Calculated properties

At the PBE+D3(BJ) level, Cd2In2O5 (#164) shows a unit cell dimension a of 3.342 Å, a cell parameter along the c axis of 12.47 Å, a ρ of 7.357 g/cc, an avg. NN distance r_NN of 2.242 Å and a mean interlayer spacing ⟨d⟩ of 12.47 Å.